formula & functional & remark & dissociation energy at 0 K [eV] \\
\hline
gas-phase dissociation SiMe2Br2⁺ → SiMe2Br + Br⁺ & ωB97M-V//ωB97X-D3(BJ) & not checked against measurements & 6.16 \\
reaction NiBr$_2$⁺(g, rearranged) → NiBr(g) + Br⁺(g) & ωB97M-V//ωB97X-D3(BJ) & not checked against measurements; a ground state's spin is unsure; spin-contaminated & 4.16 \\
gas-phase dissociation AuMe(N2)⁻ → Au(N2)⁻ + CH3 & ωB97M-V//ωB97X-D3(BJ) & not checked against measurements & 1.21 \\
gas-phase dissociation AlMe2(tBu)⁺ → AlMe(tBu) + CH3⁺ & ωB97M-V//ωB97X-D3(BJ) & not checked against measurements & 5.70 \\
gas-phase fragmentation of the BH(PH$_3$)⁻ anion to B(PH$_3$)⁻ and atomic hydrogen & ωB97M-V//ωB97X-D3(BJ) & not checked against measurements & 3.58 \\
gas-phase Br-loss channel [ZnFBr]⁺ → [ZnF]⁺ + Br & ωB97M-V//ωB97X-D3(BJ) & not checked against measurements & 2.07 \\
the gas-phase dissociation InCl2(NH2)⁺ → InCl2 + NH2⁺ & ωB97M-V//ωB97X-D3(BJ) & not checked against measurements & 4.68 \\
the gas-phase dissociation MoCl3(NH2)⁺ → MoCl3 + NH2⁺ & ωB97M-V//ωB97X-D3(BJ) & not checked against measurements & 5.97 \\
gas-phase dissociation GeHMe⁺ → GeMe + H⁺ & ωB97M-V//ωB97X-D3(BJ) & not checked against measurements & 7.99 \\
gas-phase dissociation AlCl2(OSiMe3)⁺ → AlCl2 + OSiMe3⁺ (rearranged) & ωB97M-V//ωB97X-D3(BJ) & not checked against measurements & 2.34 \\
unimolecular decomposition CoF(CO)$_2$⁻ → F⁻ + Co(CO)$_2$ in vacuum & ωB97M-V//ωB97X-D3(BJ) & not checked against measurements; the double hybrid and the other functionals disagree; unsure, as CCSD(T) disagrees; spin-contaminated & 2.76 \\
the gas-phase dissociation SiH(vinyl)⁻ → Si(vinyl) + H⁻ & ωB97M-V//ωB97X-D3(BJ) & not checked against measurements & 3.37 \\